Calculated properties

According to r²SCAN, the (001) Zr$_2$SeS$_2$ surface (space group C2/m, No. 12) has a work function of 3.22 eV.
At the r²SCAN level, the (010) Bi$_5$Sr$_3$ surface (space group Fdd2, No. 43) shows a work function of 3.37 eV.
According to r2SCAN+rVV10, the (021) IrRu$_2$ surface (space group Cmcm, No. 63) has a work function of 4.53 eV.
At the r2SCAN+rVV10 level, the (10-10) dhcp lanthanum surface (space group P6$_3$/mmc, No. 194) shows a work function of 3.19 eV. Experiment gives La (P63/mmc) a work function of 3.3 eV (value at 0 K).
At the r²SCAN level, the (210) surface of ScRh3B (space group Pm-3m) shows a work function of 4.12 eV.
According to r²SCAN, the (151) surface of ZrGaGe (space group Cmcm) has a work function of 3.87 eV.
At the r²SCAN level, the (011) CuSbS surface (space group Pnma, No. 62) shows a work function of 4.75 eV.
According to GGA-PBEsol, the (001) YB$_2$C$_2$ surface (space group P4/mbm, No. 127) has a work function of 3.19 eV.
According to r²SCAN, the (130) InZn$_2$Th$_2$ surface (space group Cmmm, No. 65) has a work function of 4.06 eV.
According to r2SCAN+rVV10, the (201) surface of Ag3BiSe4 (space group C2/m) has a work function of 5.27 eV.
At the r²SCAN level, the (0001) Ti$_6$C surface (space group P-31m, No. 162) shows a work function of 4.51 eV.
At the r²SCAN level, the (213) Pt$_2$MnTa surface (space group I4/mmm, No. 139) shows a work function of 4.57 eV.
According to r²SCAN, the (0001) Pd$_3$Ca$_2$Li surface (space group R-3m, No. 166) has a work function of 2.67 eV.
At the r²SCAN level, the (001) PdSr$_2$ surface (space group Pnma, No. 62) shows a work function of 2.48 eV.
According to r²SCAN, the (221) surface of L12 LuPt3 (space group Pm-3m) has a work function of 4.37 eV.
At the r²SCAN level, the (201) Zn$_4$Ir$_2$Ac surface (space group P4$_2$/mnm, No. 136) shows a work function of 3.75 eV.